Simulation summary

MoOCl4(ads) → MoCl4(ads) + O(ads) on Mo(110) at a NH precoverage of 5.3 nm⁻² (1.12 nm² cell) was studied in harmonic transition-state theory on rev-vdW-DF2 (remark: this method missed its lab check on clean surfaces' barriers; the layer rearranges into a higher form than its reference, and a lower one may exist; a pose with a barely broken bond is lower; an adsorbed state may be short-lived; it may split as it lands; may be too fast, as any rise to the separated fragments isn't counted), where its log10 of the forward rate constant in s⁻¹ (200 °C) equals 11.0, its log10 of the forward rate constant in s⁻¹ (300 °C) equals 11.3 and its log10 of the forward rate constant in s⁻¹ (400 °C) equals 11.4.

CH3OH* dissociation into CH3* and OH* on F-precovered Ir(111) (13.6 F/nm²) (1.03 nm² cell) was studied in harmonic transition-state theory on rev-vdW-DF2 (remark: this method missed its lab check on clean surfaces' barriers; only an estimate, as no saddle converged), where its log10 of the forward rate constant in s⁻¹ (200 °C) equals -0.1, its log10 of the forward rate constant in s⁻¹ (300 °C) equals 2.1, its log10 of the forward rate constant in s⁻¹ (400 °C) equals 3.6 and its log10 of the backward rate constant in s⁻¹ (300 °C, per site at unit coverages) equals 6.7.